DFT results

With DFT-PBEsol, we obtain for InHg₂AgTe₄ (space group I-42m) a formation energy of -0.18 eV/atom.